Calculated properties

- amorphous HfO$_{2}$ surface with OH at an areal density of 6.7 nm⁻², surface Hf atom (bonded to 6 O, and to Cl of the adsorbate; 1.4 Å below the adsorbate-free surface's top heavy atom) beside reacted MoOCl4 (split into Cl3MoO (on O) and Cl (on Hf)), coverage 0.84 per nm²: PBEsol ΔSCF on r²SCAN+rVV10 geometries (remark: its lab check passed, but had no case like this; one small patch, and a learned potential made the glass; other products may be lower; less sure for a transition metal in a compound) Hf 4f7/2 relative binding energy (substrate line set to zero) 0.69 eV